formula  symmetry  method  lowest optical phonon at the zone centre (negative if imaginary) [cm⁻¹]  resistivity from phonons at 300 K (in the basal plane) [μΩ cm]  resistivity from phonons at 300 K (along c) [μΩ cm]  electron-phonon coupling constant λ  electrons' mean free path at 300 K [nm]
TiTaCN  P4/mmm  PBEsol  216.7  19.11  15.01  0.809  4.540